Simulation summary

According to TPSS, Cs2HfBr2Cl3I (Fmm2) (remark: doubtful: it includes the strain energy of another functional's geometry) has a mixing enthalpy with respect to I4mm Cs2HfBr5I and I4mm Cs2HfCl5I of 0.295 meV per atom.